Simulation summary

At the r2SCAN level, Ga-site Ca at an a-type TED in GaN in P6<sub>3</sub>mc (Burgers vector 1/3⟨11-20⟩, line along [0001], glide plane (1-100), core structure: 5/7 ring, one defect per 10.4 Å of line) (remark: not checked against measurements) shows a transition level above the bulk valence band (0/-1, at the core) of 1.26 eV and a transition level above the bulk valence band (0/-1, in the bulk) of 0.14 eV. According to HSE06 on r2SCAN geometries, Zn_i at the Ga core of the Lomer edge dislocation in GaAs in F-43m (Burgers vector 1/2⟨110⟩, line along ⟨110⟩, glide plane (001), core structure: 5/7 ring, one defect per 16.0 Å of line) (remark: not checked against measurements; includes the potential of a charged line, which depends on the cell; the crystal between the cell's cores is strongly sheared) has a transition level above the bulk valence band (+2/0, at the core) of 0.65 eV.